| Formula | Symmetry | System | Functional | Contact hyperfine coupling to the lithium-7 nucleus [MHz] | ⁷Li dipolar hyperfine coupling T (A∥ = a_iso + 2T) [MHz] | Quadrupole coupling constant χ(⁷Li) [MHz] | Voronoi spin population of the atom [electrons] |
|---|---|---|---|---|---|---|---|
| wurtzite aluminium nitride | P6_3mc | defect pair of Li substituting for Al and Zn substituting for Al, charge -1, spin 1, about Cs symmetry, nucleus: Li with 4 N at 1.92 to 2.23 Å, part of the defect, 2.23 Å from the atom with the most spin | PBEsol on HSE06 geometries | -5.84 | -1.19 | 0.29 | 0.056 |